First-principles data

PBEsol + defect scattering theory predicts that an interstitial chlorine atom in TiSi2 in Cmcm, #63 (remark: not checked against measurements; a host atom left its site as it relaxed) has a direction-averaged residual resistivity per atomic percent in the dilute limit of 69.0 μΩ cm per at.%.